Compound & Space group & Method & Remark & Formation energy [eV atom⁻¹] \\
\hline
trigonal SrIrRhO$_{6}$ & P312 & DFT (r2SCAN) & doubtful & -1.40 \\
tetragonal Co$_{2}$NiCu & I-4m2 & DFT (r2SCAN) & doubtful: it includes the strain energy of another functional's geometry & 0.08 \\
monoclinic Mg$_{8}$Au$_{2}$Cu$_{4}$AlGa & P2/m & SOGGA & doubtful: it includes the strain energy of another functional's geometry & -0.17 \\
tetragonal LaPtAuAl$_{2}$ & P4/nmm & r2SCAN+SOC & doubtful: it includes the strain energy of another functional's geometry & -1.03 \\
tetragonal NiAu$_{4}$ & I4/m & DFT (r2SCAN) & - & 0.07 \\
tetragonal NbMo$_{4}$ & I4/m & hybrid DFT (HSE06) & doubtful: it includes the strain energy of another functional's geometry & -0.08 \\
trigonal GaB$_{3}$N$_{3}$P & P3m1 & PET-OMAD-S (machine-learned potential) & - & -0.46 \\
GaAl2P3 & P31m & DFT (r2SCAN) & - & -0.67 \\
orthorhombic Cs$_{2}$Se$_{3}$ & Cmc2$_{1}$ & DFT-PBEsol & - & -0.84 \\
tetragonal YFe$_{2}$GeP & I4mm & SOGGA & doubtful: it includes the strain energy of another functional's geometry & -0.89 \\
hexagonal LaScNi$_{4}$ & P6/mmm & PET-OMat-S (machine-learned potential) & - & -0.33 \\
monoclinic PbBi$_{2}$Te$_{3}$Se & Pm & DFT (LDA) & doubtful: it includes the strain energy of another functional's geometry & -0.30 \\